Calculated properties

1. amorphous SiO2 surface at a coverage of 4.1 OH per nm², Sb atom (in C2H6NSb; bonded to N, and to 2 O of the surface) of the adsorbed product of the step O-H* + O-Sb(NMe2)2* → (O)2Sb(NMe2)* + HNMe2 (earlier: Sb(NMe2)3 binds at O-H and loses NMe2 as HNMe2), adsorbed at an areal density of 0.69/nm²: HSE06 ΔSCF on r2SCAN+rVV10 geometries (remark: its lab check passed, but had no case like this; one small patch, and a learned potential made the glass; the surface is metastable, as it has a lower form; its calibration, in a metal, may not carry over; the product may have lower forms; less sure, as electrons probably drifted into a level that the hole pulls down) core-level Sb 3d5/2 binding energy (from the vacuum level of the adsorbate-free surface, calibrated to one measured line) 536.11 eV
2. β-Si3N4(0001) with 6.0 NH2 and 6.0 NH per nm², Sb atom (in Cl2Sb; bonded to 2 Cl, and to N of the surface) of the adsorbed product of the step N-H* + SbCl3 → N-SbCl2* + HCl, coverage 0.67 per nm²: HSE06 ΔSCF on r2SCAN+rVV10 geometries (remark: its lab check passed, but had no case like this; its calibration, in a metal, may not carry over; the product may have lower forms; less sure, as electrons probably drifted into a level that the hole pulls down) core-level Sb 3d5/2 binding energy (from the vacuum level of the adsorbate-free surface, calibrated to one measured line) 534.92 eV